First-principles data

Compound & Symmetry & Case & Method & Remark & Result \\
\hline
α-cristobalite SiO2(101) with 4.9 single silanols per nm² & - & reaction O-SnMe(NMe2)2* + O3 → O-Sn(NMe2)2(OOOMe)* (oxidant's insertion; following O-H* + SnMe(NMe2)3 → O-SnMe(NMe2)2* + HNMe2; the grafted Sn is bonded to one O of the surface), 1.63 nm² cell & HSE06-D3(BJ)//r2SCAN+rVV10 & not checked against measurements & E$_{rxn}$ (product vs. separated reactants) -2.33 eV \\
OH/H-terminated Ge(100)-(2×1) (one of each per dimer, all OH on the same side of the dimer row) & - & surface O atom (bonded to H and Ge, and to In of the adsorbate; 0.1 Å below the adsorbate-free surface's top heavy atom) beside the adsorbed product of the step O-H* + InMe3 → O-InMe2* + CH4, at a coverage of 0.78/nm² & HSE06 ΔSCF on r2SCAN+rVV10 geometries & its lab check passed, but had no case like this; the product may have lower forms & O 1s binding energy (referenced to the vacuum level of the adsorbate-free surface, calibrated to one measured line) 536.81 eV \\
interstitial hydrogen in amorphous indium tungsten oxide (In:W = 14:1) & - & electron chemical potential at the CBM, ½H$_{2}$ as the reservoir & HSE06 & a learned potential made the glass; not checked against measurements; single trapped electrons weren't searched, and may be lower in hybrids & SD over samples of the formation energy at the ground-state site, q = +1 0.17 eV; inter-sample SD of ΔE$_{f}$ at the energetically preferred site in the -1 charge state (only the hydride included in the -1 state) 0.18 eV \\
β-Si$_{3}$N$_{4}$(10-10) with surface densities of 4.5 nm⁻² for NH$_{2}$ and 4.5 nm⁻² for NH & - & band of the rock of CH3 bonded to N (the 2nd highest in wavenumber of 3 such; 3 modes per cell) at the reacting site after the step N-H* + Hf(NMe2)4 → N-Hf(NMe2)3* + HNMe2, cell covering 1.3 square nanometres & PBEsol & not checked against measurements; the product may have lower forms; rough, from few k-points & integrated IR absorption intensity per cell, summed over both in-plane polarisations 55 km/mol \\
bilayer heterojunction with a SnS$_{2}$ top layer and a polar CuGaP$_{2}$Se$_{6}$ bottom layer & - & polar layer strained into a √3×√3 on 1×1 coincidence cell at 30° rotation, with both its copper side and its dipole facing SnS$_{2}$ & rev-vdW-DF2 & not checked against measurements & valence band edge referenced to the upper vacuum level -5.858 eV; conduction band edge E$_{c}$ relative to the vacuum level on the upper side -5.409 eV \\
adsorbate-free Ru(0001) & - & band of the symmetric Ru-C stretch of CH2 bonded to C and three Ru (mixed with the skeletal bend at Ru bonded to C and 9 Ru; one mode per cell) at the reacting site before the step Et* → CH2=CH2* + H* (earlier: Et is adsorbed alone), cell covering 1.0 square nanometres & rev-vdW-DF2 & such values missed their lab check in r2SCAN+rVV10 & harmonic vibrational wavenumber ν̃ 357 cm^-1 \\
cubic AlRu & Pm-3m, cubic & (110) cleavage through a layer of substitutional Si on Ru sites, areal density of Si 1.99 per nm² (1 every 4 planar primitive cells), neutral cell, cut across a 2.11 Å interlayer gap, mixed Ru/Al termination on each face & RPBE on rescaled r2SCAN geometries & not checked against measurements; may be of another magnetic state & relaxed ΔW$_{sep}$ per Si atom (bulk-to-surface E$_{seg}$, negative if embrittling) -1.31 eV; relative change in relaxed work of separation with respect to the pure crystal -9.9 %; relaxed cleavage energy (sum over both faces) 3.71 J/m² \\
zinc blende AlN co-doped with 8.33% Sr and 8.33% Hf on the cation sites & - & stress-free, Al$_{40}$Sr$_{4}$Hf$_{4}$N$_{48}$ SQS supercell, one configuration & r2SCAN+rVV10 & - & V per cation 22.79 Å^3 \\
Ti vacancy in a stack of amorphous HfO2 between TiN(001) electrodes & - & in the electrode, 4.2 Å from interface 1, coordinated by 6 N, 8.6×10¹³ cm⁻² & LAK & one site in one model; not checked against measurements & formation energy at the electrode's Fermi level against hcp Ti 2.69 eV \\
bare α-Al2O3(0001) & - & F atom (bonded to Al of the surface; F-surface Al 1.64 Å) of the adsorbed product of the step WF5* → WF4* + F* (earlier: WF6 dissociates at its bond to F), coverage 0.73 per nm² & r2SCAN ΔSCF on r2SCAN+rVV10 geometries & not checked against measurements; the product may have lower forms & F 1s XPS chemical shift referenced to the F atom bonded to W in the free WF$_{6}$ molecule -3.90 eV; F 1s BE shift, initial-state part (reference: F bonded to W in gas-phase WF$_{6}$) -4.01 eV; core-hole screening part of the F 1s CLS relative to F bonded to W in an isolated WF$_{6}$ molecule 0.11 eV \\
GaN & - & P–Ca defect pair (P$_\text{N}$–Ca$_\text{Ga}$), defect charge 0, point group C3v & HSE06 at r2SCAN's lattice & - & mean separation of the defect's phosphorus atom from 3 neighbouring gallium atoms 2.216 Å \\
zinc-containing [1-10] symmetric tilt boundary Σ11(332) in bcc molybdenum & - & substitutional at Mo site, 4.3 solute atoms/nm² & PBEsol + Landauer transport & the same calculation in r2SCAN missed its lab check on pure metals' clean boundaries; may not be converged & RA_doped − RA_clean -0.072 fΩ m²; area-normalized resistance 0.813 fΩ m²; mean electron reflection probability 50.3 %; G/A (Landauer) 0.6191 ×10¹⁵ S/m² \\
3C-SiC & F-43m & Ni on Si's site, charge +2 & PBEsol (partly with r2SCAN force constants) + T-matrix & not checked against measurements; the defect's scattering is probably a little low; a charged defect's resonance can depend on the cell's size; from a small supercell, whose images affect the defect strongly & lowest-lying phonon scattering resonance frequency, phase-shift derived, sharp or broad 6.0 THz \\
one oxygen atom introduced into the amorphous TaC structure & - & average over simulation cells, without tunneling correction & PBEsol + harmonic transition-state theory on rescaled r2SCAN geometries and vibrations & not checked against measurements; the glass itself settled at a site, which makes this unsure; a most stable site has a host atom moved to another place, and a lower one may have been missed; a site's energy may be too low, if the glass itself settled; for H in metallic glasses such barriers are mostly above the measured ones; a learned potential made the glass; may be off by several orders of magnitude & base-10 logarithm of the diffusivity in m²/s at 25 °C -66.5; base-10 logarithm of the diffusivity in m²/s at 100 °C -54.5; base-10 logarithm of the diffusivity in m²/s at 400 °C -33.2 \\
hexagonal ZrB$_{2}$ & P6/mmm, hexagonal & bound C–vacancy pair, with the vacancy on the B site,, C coordinated by 3 B, vacancy formation energy included, referenced to diamond and elemental B & RPBE on rescaled r2SCAN geometries & not checked against measurements & solution energy without ZPE correction 1.72 eV \\
reaction Ni(Me-amd)2* → Ni(Me-amd)* + Me-amd* on Ni/Si-terminated NiSi(111) precovered with 7.8 Ni per nm² & - & 1.54 nm² cell, Me-amd: N,N'-dimethylacetamidinate & harmonic transition-state theory on optB88-vdW//rev-vdW-DF2 & the same calculation in rev-vdW-DF2 missed its lab check on clean surfaces' barriers; the saddle has no imaginary mode on a rigid slab; may be too fast, as any rise to the separated fragments isn't counted & log10 of the fraction of gas-phase collisions with the surface that lead to reaction at 300 °C 0.0 \\
fluorine-passivated Si$_{0.5}$Ge$_{0.5}$(100)-2×1 surface with a single F bonded to every dimer atom & - & etch step H(g) → H (on the site's neighbour Si), with the surface's Si-Si parted (the first reaction of H• near the Si-Si back bond of (*Ge)(*GeF)(*Si)SiF), near the site: one Si that starts bonded to Si at 2.35, Si at 2.36, Si at 2.37 and Ge at 2.40 Å, 1.22 nm² cell & HSE06-D3(BJ)//r2SCAN+rVV10 & not checked against measurements; one random arrangement of the alloy & energy of reaction (infinitely separated reactants to product) -0.95 eV \\
amorphous phase of In-Ga-Zn-O with 1:2:1 cation stoichiometry & - & Ga atom (bonded to 4 O at 1.84 to 1.91 Å), non-defective cell, melt-quench realization 5 & r2SCAN & such values missed their lab check; a learned potential made the glass & ⁷¹Ga quadrupole coupling C_Q (eQV_zz/h) 24.0 MHz; quadrupolar asymmetry parameter η$_{Q}$ 0.71 \\
I-modified Cu(111) (1.5 I nm⁻² added to the bare surface) & - & recoil ejection of CuI from the surface, CuI kicked as a unit along the outward surface normal, shared ligands included, bound by 9 Cu-Cu and 2 I-Cu bonds, Cu 2.22 Å below the topmost atom, 0.66 nm² supercell, T = 0 K, one 5.343 eV recoil trajectory & r2SCAN molecular dynamics & - & surface-normal KE of CuI at 248.76 fs 0.44 eV; surface-normal KE of CuI at 337.05 fs 0.23 eV \\
bare (110)-oriented In$_{0.5}$Ga$_{0.5}$As surface & - & recoil ejection of Ga from the surface, Ga bonded to 3 As atoms of the slab and 0.84 Å lower than the highest atom, initial velocity along the outward normal, 1.46 nm² supercell, T = 0 K & RPBE on r2SCAN geometries & not checked against measurements & neutral Ga removal energy at frozen geometry 4.95 eV \\
amorphous gallium zinc oxide with an atomic Ga:Zn ratio of 2:1 & - & O atom (bonded to 3 Ga and 1 Zn; 3.37 Å from the defect) at interstitial H (charge -1; as a hydroxyl; nearest metals Ga at 2.4 Å, Ga at 2.4 Å, Ga at 2.7 Å, Zn at 2.8 Å and Ga at 3.1 Å) & LAK on r2SCAN geometries & such values missed their lab check; a learned potential made the glass; metals trap two of the electrons; includes a lasting rearrangement of the glass & C_Q (e²qQ/h) of ¹⁷O 2.03 MHz \\
the reaction iPr-amd* → CH3CH(CH3)NC(CH2)NCH(CH3)CH3* + H* on Al/Cu-terminated η2-CuAl(001) (axes b < c < a) & - & iPr-amd: N,N'-diisopropylacetamidinate & r2SCAN+rVV10//rev-vdW-DF2 & the same calculation in rev-vdW-DF2 missed its lab check & reaction barrier measured from the adsorbed reactant 1.56 eV \\
Ce-doped α-Ga$_{2}$O$_{3}$ (space group R-3c), 1.56% Ce on the Ga sublattice, 6.5×10²⁰ cm⁻³ & - & neutral dopants arranged periodically, fixed undoped r2SCAN cell, without spin-orbit interaction & r2SCAN & not checked against measurements; dopant states pin the Fermi level, so the carrier count is an estimate & band velocity relative to the undoped band's (corrected for the array's band folding, conduction band, at the level that 0.5 electrons per dopant would reach) 0.98; spectral weight kept by the unfolded band (conduction band, at the level that 0.5 electrons per dopant would reach) 95 %; share of the band on Ce (conduction band, at the level that 0.5 electrons per dopant would reach) 1.2 %; share of the band on the replaced atom before doping (conduction band, at the level that 0.5 electrons per dopant would reach) 0.9 % \\
atomic H adsorbed on Ir(211) precovered with 14.6 F per nm² & - & 1.09 nm² cell & rev-vdW-DF2 & the layer rearranges into a lower form than its reference; the layer has a lower arrangement that the search missed & sum of net atomic Bader charges over the adsorbate 0.05 e; ΔΦ$_{ads}$ -0.03 eV; largest harmonic frequency of the adsorbed species 2138 cm^-1 \\